DFT results

crystal & symmetry & theory & result & measured \\
\hline
monoclinic Na2Nb4O11 & Cc, #9 & r²SCAN & G-modulus 54.3 GPa; E-modulus 143 GPa; Poisson's ratio ν 0.32; density ρ 4.77 g/cm^3; inverse volume compressibility 124 GPa; A^U 1.7 & Na2Nb4O11 (C2/c): density 4.82 g/cm³ (X-ray density) \\
CaMg30MnO32 & P4/mmm & r2SCAN+U & energy above the convex hull 21 meV/atom; density ρ 3.64 g/cm^3 & - \\
monoclinic C12H11N2O8V & P2_1/m, #11 & r2SCAN+rVV10 & nearest-neighbour bond length d(H–O) 0.98 Å; nearest-neighbour bond length d(N–H) 1.06 Å; nearest-neighbour bond length d(H–C) 1.08 Å; nearest-neighbour bond length d(C–O) 1.22 Å; nearest-neighbour bond length d(N–C) 1.32 Å; nearest-neighbour bond length d(V–O) 1.62 Å & - \\
PbMgSi2O6 & C2/c & HSE06 & computed E_gap 5.2 eV & - \\
triclinic C28H28Cu2I2N6S2 & P-1, #2 & r2SCAN+rVV10 shifted to the HSE06 gap & computed optical absorption onset relative to Eg 0.06 eV; direct absorption onset at α = 10 μm⁻¹ 2.97 eV; α at 589 nm (direct transitions only) 0.00 per μm; limiting efficiency of a 0.5-micrometre-thick solar cell based on the direct absorption spectrum 7.7 % & - \\
monoclinic BaAsN & C2/m, #12 & r2SCAN+rVV10 & volume 27 A^3/atom & - \\
double perovskite Sr2DySbO6 & - & r²SCAN & principal EFG component Vzz at the Sr site -4.66 ×10²¹ V/m²; EFG asymmetry parameter η at the Sr site 0.42; Sr NQCC (absolute value) 34.4 MHz; max. NQR freq. (Sr) 5.65 MHz; principal EFG component Vzz at the Sb site 0.82 ×10²¹ V/m²; EFG asymmetry parameter η at the Sb site 0.90 & - \\
trigonal NaMgSbCl6 & P-31c, #163 & r2SCAN+rVV10 & heat of formation -1.7 eV per atom & - \\